First-principles data

| Crystal | Case | Method | Remark | Result |
|---|---|---|---|---|
| bare Si₀.₇₅Ge₀.₂₅(001)-2×1 surface, epitaxially strained to silicon (−1.0%) | reaction As (adatom) + Si (top layer) → As (top layer) + Si (adatom) (an adatom's exchange into the top layer), 2.36 nm² cell | RPBE//r²SCAN+rVV10 | not checked against measurements; a bare dimer is flat rather than buckled in some state; one random arrangement of the alloy | energy change of the reaction 0.06 eV; best-site reaction energy to the product, among the sites sampled -0.29 eV |
| HfO₂ in space group Pca2₁ (No. 29) | (101) film at +2% biaxial strain, single domain, axis 1 the long one and 3 along the polarization as counted from fluorite | PBEsol | not checked against measurements | elastic constant C11 329 GPa; elastic constant C22 393 GPa; elastic constant C33 379 GPa; elastic constant C23 118 GPa; elastic constant C13 93 GPa; elastic constant C12 113 GPa |
| gaseous IrH(PF3)4 | 10 Pa in 100 Pa of N2 | unimolecular rate theory on ωB97M(2)//PBE0-D3(BJ) | the same calculation in ωB97M-V missed its lab check on main-group rates | upper bound on the total one-step unimolecular decomposition rate constant, as log10(k/s⁻¹), at 100 °C -4.1; upper bound on the total one-step unimolecular decomposition rate constant, as log10(k/s⁻¹), at 200 °C 1.1; upper bound on the total one-step unimolecular decomposition rate constant, as log10(k/s⁻¹), at 300 °C 4.5; upper bound on the total one-step unimolecular decomposition rate constant, as log10(k/s⁻¹), at 400 °C 6.3; lower bound on the temperature at which the total one-step unimolecular decomposition rate reaches 0.01 s⁻¹ 135 °C |
| N solute at the Σ3 (112)[11̄0] STGB in fcc Rh | one solute atom per 0.71 nm² | r²SCAN | only its sign was checked against measurements | change in Griffith work of interfacial separation per solute atom (Rice-Wang, negative if embrittling), solute at the energetically preferred site on either fracture surface -1.64 eV; W_sep(segregated) − W_sep(clean), solute at the lowest-energy site on either fracture surface -0.37 J/m² |